COOH on the silicon-terminated (021) surface of C49-phase TiSi₂ (lattice parameters a < c < b)
functional: rev-vdW-DF2
remark: this method missed its lab check
reaction energy to form it from the gases H₂O, CH₄ and H₂: 1.06 eV

Rh(CH3C(O)CC(CH3)O)(acac) adsorbed on Al/Rh-terminated RhAl(110), acac: acetylacetonate
functional: rev-vdW-DF2
remark: this method missed its lab check
formation energy relative to Rh(s), CH₄(g), H₂O(g) and H₂(g): 9.36 eV

CH₃-precovered (8.2 nm⁻²), Al-terminated θ-CuAl₂(001) with adsorbed CH₂, 1.46 nm² surface supercell
functional: r2SCAN+rVV10//rev-vdW-DF2
remark: the same calculation in rev-vdW-DF2 missed its lab check on clean surfaces; the surface itself rearranges; the layer rearranges into a higher form than its reference, and a lower one may exist
formation energy with CH₄(g) and H₂(g) as reference states: 1.57 eV
change in adsorption energy relative to the clean surface (positive = weaker binding): 1.41 eV

molecular O₂ at an interstitial site in a-In-Zn-O (In:Zn atomic ratio 1:5), adjacent to a void, where the 0 charge state is a spin-triplet O₂ molecule with one O coordinated to no cation and the other to Zn at 2.27 Å, Fermi energy at the conduction band edge, with respect to gaseous O₂
functional: DFT (r2SCAN)
remark: a learned potential made the glass; not checked against measurements, and a related check on crystals missed; without dispersion; one site in one model
formation energy in charge state 0: 1.13 eV
formation energy in charge state -1: 0.54 eV
formation energy in charge state -2: -0.11 eV

Mo((CH3)3CN) adsorbed on Mo/Si-terminated tetragonal MoSi2(110)
functional: r2SCAN+rVV10//rev-vdW-DF2
remark: the same calculation in rev-vdW-DF2 missed its lab check
formation energy relative to Mo(s), CH₄(g), NH₃(g) and H₂(g): 3.71 eV

CHC adsorbed on Rh(111) precovered with 4.0 N per nm², 1.01 nm² cell
functional: r2SCAN+rVV10//rev-vdW-DF2
remark: the same calculation in rev-vdW-DF2 missed its lab check on clean surfaces; the slab's lower magnetic state isn't used
formation energy with CH₄(g) and H₂(g) as reference states: 3.03 eV
change in adsorption energy relative to the clean surface (positive = weaker binding): 0.47 eV

P substituting for In near the interface of Al₂O₃ with In-terminated InP(001), 0.9 Å into the InP from interface 1, the upper cation-terminated (001) face of InP against Al2O3, at a site bonded to 3 O + 2 P, Fermi level at the VBM of InP, against black P and tetragonal In
functional: DFT (r2SCAN)
remark: one site in one model; not checked against measurements
defect formation energy in charge state 0: 2.28 eV
defect formation energy in charge state -1: 3.71 eV

SiI2N(C(CH3)(NCH3))(CH3) adsorbed on Ru/Si-terminated CsCl-type RuSi(110)
functional: RPBE//rev-vdW-DF2
remark: the same calculation in rev-vdW-DF2 missed its lab check
formation energy, gas references CH₄, NH₃, SiH₄, HI and H₂: 3.28 eV

SiClN(C(CH3)(NCH3))(CH3) adsorbed on Ni/Si-terminated NiSi(010) (axes b < a < c)
functional: optB88-vdW//rev-vdW-DF2
remark: the same calculation in rev-vdW-DF2 missed its lab check; some starts fell apart, so it may be short-lived
formation energy, gas references CH₄, NH₃, SiH₄, HCl and H₂: 0.83 eV

substitutional N on the O site in amorphous In-Zn-O (In:Zn = 1:3), O position with first-shell Zn at 1.99, 2.02 Å and In at 2.13, 2.30 Å in the undefected host, E_F at the CB minimum, (1/2)N₂ and (1/2)O₂ as energy references
functional: HISS
remark: a learned potential made the glass; not checked against measurements, and a related check on crystals missed; a single hole may be bound too weakly; one site in one model
formation energy in charge state 0: 5.01 eV

CH₃C(CH₃)NC(CH₃)N* on Al/Ni-terminated NiAl(110)
functional: r2SCAN+rVV10//rev-vdW-DF2
remark: the same calculation in rev-vdW-DF2 missed its lab check
reaction energy to form it from the gases CH₄, NH₃ and H₂: 4.96 eV

interstitial O in amorphous Ga-Zn oxide (Ga:Zn = 1:2), at a site where it rests at charge 0 as a peroxide ion, with O bonded to Zn at 1.97 Å, Ga at 2.21 Å, Zn at 2.24 Å, and O bonded to Zn at 1.93 Å, Zn at 2.00 Å, Fermi level at the conduction band minimum, against ½O2
functional: DD-PBE0
remark: a learned potential made the glass; not checked against measurements, and a related check on crystals missed; one site in one model; includes a lasting rearrangement of the glass
formation energy in charge state -2: -2.32 eV